compound & space group & case & method & remark & result \\
\hline
α-cristobalite SiO2(101) with 4.9 single silanols per nm² & - & reaction O-SiH2(NHtBu)* + H2O2 → O-SiH(NHtBu)(OH)* + H2O (oxidant's insertion; following O-H* + SiH2(NHtBu)2 → O-SiH2(NHtBu)* + tBuNH2; the grafted Si is bonded to one O of the surface), 1.63 nm² cell & r2SCAN+rVV10 & not checked against measurements & ΔE_ads of the pre-reaction complex (negative when bound) -0.76 eV; reaction energy after byproduct desorption, relative to the separated reactants -4.76 eV; E_rxn at the preferred site among those considered (non-interacting reactants to non-interacting products) -4.97 eV; relative energy of the adsorbed product state before desorption (separated reactants = 0) -5.55 eV; gaseous product desorption energy 0.79 eV \\
InAl3As4 & P-43m, No. 215 & Ge_{In}, atomically ordered alloy & r²SCAN & - & Bader charge of the Ge atom in charge state +1 0.55 e \\
β-Ga2O3:Pb (C2/m) with [Pb] = 1.6×10²¹ cm⁻³ (4.17% of the Ga sites) & - & neutral dopants in a periodic supercell, site with 6 O neighbours, lattice fixed at the undoped host's r2SCAN values, site symmetry m & r²SCAN & not checked against measurements; another form is close in energy, and other methods may prefer it & mean radius R1 of the first coordination shell of Pb 2.257 Å; shortest nearest-neighbour bond length at the lead atom 2.176 Å; largest first-shell Pb–neighbor separation 2.340 Å; Pb off-centering distance 0.21 Å; magnetic moment per impurity atom 0.93 μ_B; ⟨dNN⟩ of the replaced atom in the pure host 1.998 Å \\
gaseous Pt(NH2)(acac)⁺ & - & doublet, cation of: (acetylacetonato)(amido)platinum & ωB97X-D3(BJ) & - & E_ZPE 3.815 eV \\
BH3 adsorbed on Ir(111) precovered with 2.5 Me-amd per nm² & - & 1.61 nm² cell, Me-amd: N,N'-dimethylacetamidinate & rev-vdW-DF2 & - & Bader charge on the adsorbate (net) -0.10 e; ΔΦ (after minus before adsorption) -0.06 eV; largest harmonic frequency of the adsorbed species 1869 cm^-1 \\
intermediate in the gas-phase exchange of ligands between HfCl4 and BBr3 to give HfBrCl3 and BBr2Cl & - & spin singlet, original and newly formed bonds coexisting & PW6B95-D3(BJ)//ωB97X-D3(BJ) & not checked against measurements & enthalpy change from the free reactants at 298 K -28.1 kJ/mol \\
reaction Rh(C2H4)2(Cp)* → Rh(C2H4)(Cp)* + C2H4* on Rh(211) precovered with 7.9 NH per nm² & - & periodic surface cell of 1.78 square nanometres & optB88-vdW//rev-vdW-DF2 & the same calculation in rev-vdW-DF2 missed its lab check on clean surfaces' barriers; the layer rearranges into a higher form than its reference, and a lower one may exist; any barrier to entering the layer is left out & transition-state energy referenced to the vapor-phase reactant -0.01 eV \\
gas-phase protolysis Pt(CH3)2CpCl + HCl → Pt(CH3)CpCl2 + CH4 & - & - & ωB97M-V//ωB97X-D3(BJ) & - & Eckart transmission coefficient for the highest-energy transition state at 100 °C 1.2; Eckart transmission coefficient for the highest-energy transition state at 200 °C 1.1; Eckart transmission coefficient for the highest-energy transition state at 300 °C 1.1; Eckart transmission coefficient for the highest-energy transition state at 400 °C 1 \\
Me-amd adsorbed on Si-terminated NiSi2(111) precovered with 5.2 CH3 per nm² & - & 1.15 nm² cell, Me-amd: N,N'-dimethylacetamidinate & rev-vdW-DF2 & - & shortest N-Si distance (adsorbate N, surface Si) 1.88 Å; maximum C-N bond length within the adsorbate 1.48 Å; C–C bond length in the adsorbate 1.51 Å \\
Cu in place of one N atom 4.8 Å below the N-terminated ε-TaN(10-11) surface & - & - & rev-vdW-DF2 & - & Cu height above the topmost atoms of the clean surface -4.68 Å; Cu off-centering distance 0.15 Å; Cu–Ta NN distance 2.26 Å; Cu Bader charge -0.92 e; largest shift in a host atom's position 0.28 Å \\
monoclinic HfO2 & P21/c & La on Hf's site next to Nb on Hf's site, charge +2, spin 1, about C1 symmetry, nucleus: O with 3 Hf at 2.13 to 2.29 Å and 1 O at 2.36 Å, with the most spin & HSE06 & - & p contribution to the site's PAW-sphere spin magnetisation 0.649 electrons \\
H-terminated Si(110) (one H per surface Si) after addition of 4.8 HF per nm² & - & recoil ejection of H from the surface, single trajectory, H bonded to 1 surface Si atom and 0.05 Å lower than the highest atom, given 4.338 eV of kinetic energy along the outward normal, 1.25 nm² supercell, T = 0 K & r2SCAN molecular dynamics & - & maximum attractive force on the departing H atom 2.85 eV/Å; H rise at F_max 0.89 Å; polar emission angle as the H comes clear of the surface 46 °; in-plane kinetic energy of H on leaving the surface 0.24 eV; slab kinetic energy as the H atom clears the surface 0.08 eV; largest displacement of any substrate atom when the hydrogen atom breaks free of the surface 0.20 Å \\
zinc-blende ZnSe & - & H_{i}, total spin moment of 1 μB in the 0 charge state and 0 μB in the -1 charge state & HSE06 & one charge is never the lowest (negative U); from an extrapolated curve; such barriers missed their lab check, and real ones can be far lower & classical h⁺ capture barrier (CCD curve crossing, q_initial = -1) 0.13 eV \\
surface reaction CH3OH(ads) → CH3(ads) + OH(ads) on CO-covered Ru(0001) (5.9 CO per nm²) & - & periodic surface cell of 1.02 square nanometres & r2SCAN+rVV10//rev-vdW-DF2 & the same calculation in rev-vdW-DF2 missed its lab check on clean surfaces' barriers & ETS − EIS, with the adsorbed reactant as initial state 1.94 eV; reverse barrier height, Eb,rev, from products at infinite separation on the surface 2.84 eV; transition-state energy referenced to the vapor-phase reactant 0.72 eV; ETS(covered) − ETS(clean), both relative to the gas phase -0.19 eV \\
amorphous In-Zn oxide (In:Zn = 1:3) & - & Zn atom (bonded to 4 O; 2.46 Å from the defect) at an O vacancy (charge 0; the missing O was bonded to 1 In and 3 Zn; nearest metals Zn at 1.5 Å, Zn at 1.5 Å, In at 2.1 Å, Zn at 2.5 Å and Zn at 3.0 Å) & r²SCAN & not checked against measurements; a learned potential made the glass; it may ionize in a larger cell; with the core hole its sign may differ & ΔEB(Zn 1s, initial state) with respect to the pristine-film Zn average 0.18 eV; defect-induced initial-state shift in the Zn 1s binding energy of the same atom 0.38 eV \\
zero-bias junction of FE Hf0.5Zr0.5O2(001) (Pca2_1) with Ti-terminated TiN(111) on both sides & - & 8 cation planes thick, ordered alloy, rock-salt TiN strained to fit the film, abrupt single-domain model, polarization counted from cubic fluorite, with Nb in place of the metal of the electrode's first plane at its top interface, polarized away from the top interface, planes counted from the interface that the polarization points away from & r2SCAN+rVV10 & not checked against measurements; the film became distorted at an interface & DOS at the Fermi level in cation layer 1 0.15 per eV per cation; DOS at the Fermi level in cation layer 2 0.012 per eV per cation; DOS at the Fermi level in cation layer 3 0.00086 per eV per cation; DOS at the Fermi level in cation layer 4 0.00026 per eV per cation; DOS at the Fermi level in cation layer 5 0.0012 per eV per cation; DOS at the Fermi level in cation layer 6 0.016 per eV per cation \\
iridium incorporated at one Si lattice site 2.7 Å beneath the IrSi(011) surface (Si-terminated) & - & c > a > b cell setting & r2SCAN+rVV10 on rescaled rev-vdW-DF2 geometries & the same calculation in rev-vdW-DF2 missed its lab check on pure metals; a whole plane shifted sideways, so it may depend on the slab's size & formation energy of substitutional Ir on the Si site (referenced to the elemental solids) 3.79 eV \\
hydroxylated hexagonal La2O3(0001) surface at a coverage of 10.0 OH nm⁻² & - & surface O atom (bonded to H and 2 La, and to Hf of the adsorbate; level with the adsorbate-free surface's top heavy atom) beside the adsorbed product of the step O-Hf(NMe2)3* + H2O → O-Hf(NMe2)2(OH)* + HNMe2 (earlier: Hf(NMe2)4 binds at O-H and loses NMe2 as HNMe2), coverage 0.83 × 10¹⁴ cm⁻² & PBEsol ΔSCF on r2SCAN+rVV10 geometries & its lab check passed, but had no case like this; one of several forms of this termination; the surface is metastable, as it has a lower form; the substrate's O line converged slowly; the product may have lower forms; a little less sure, as it converged slowly & binding energy offset of the oxygen 1s photoemission peak from the substrate's own peak 2.46 eV \\
gas-phase reaction MoCl2F2 + HF → MoClF3 + HCl & - & - & ωB97X-D3(BJ) & - & change in entropy from reactants to products at 298 K and 1 bar 0.9 J/(mol K); change in zero-point energy on reaction -4.6 kJ/mol \\
Si2Cl6/Si-terminated CoSi2(111) with an Co precoverage of 5.4 nm⁻² & - & periodic surface cell of 1.12 square nanometres & optB88-vdW//rev-vdW-DF2 & the same calculation in rev-vdW-DF2 missed its lab check on clean surfaces & adsorbate binding energy (negative = attractive) -1.23 eV \\
wurtzite ZnO & P63mc & Cu on Zn's site next to interstitial Li, charge +1, spin 1/2, about C1 symmetry, nucleus: Zn with 4 O at 1.90 to 2.03 Å and 1 Li at 2.42 Å, 3.49 Å from the atom with the most spin & HSE06 & the isotropic part lacks core polarization & principal component of A(⁶⁷Zn) with the smallest absolute value -1.84 MHz; ⁶⁷Zn principal hyperfine coupling constant (intermediate in magnitude) -2.06 MHz; principal component of A(⁶⁷Zn) with the largest absolute value -2.39 MHz \\
reaction Cu(hfac)(cod)* → Cu(cyclo[CH2CH2CHCHCH2CHCHCH])(hfac)* + H* on Al-terminated θ-CuAl2(001) precovered with 21.9 Cu per nm² & - & 1.83 nm² cell, cod: 1,5-cyclooctadiene, hfac: hexafluoroacetylacetonate & r2SCAN+rVV10//rev-vdW-DF2 & the same calculation in rev-vdW-DF2 missed its lab check on clean surfaces' barriers; the barrier may be far too high, as the path may not begin at the reactant's lowest pose; counts from the reactant's rearranged layer; the top may be too high, as its layer is in a higher form than the reactant's; the layer is metastable & transition-state energy referenced to the vapor-phase reactant -1.93 eV \\
zinc-blende GaAs & F-43m & S on As's site next to a vacancy of Ga, charge -1, spin 1/2, about Cs symmetry, nucleus: As with 4 Ga at 2.45 to 2.47 Å, 4.16 Å from the atom with the most spin, mean of 2 alike & PBEsol on HSE06 geometries & - & Voronoi spin population of the atom 0.025 electrons \\
aqueous species AlCl2(H2O)–NHAl(OH)2(H2O) & - & starting structure, before any attack on the bond at the dash & ωB97M-V/SMD//B3LYP-D4 & - & Wiberg bond index of the Al–N bond to the leaving group 0.47; intrinsic atomic orbital (IAO) charge on the Al center 1.25 e; partial charge on the leaving nitrogen from intrinsic atomic orbital analysis -1.07 e; HOMO energy level (E_HOMO) -10.678 eV; energy of the lowest unoccupied molecular orbital (which may be diffuse) 0.394 eV \\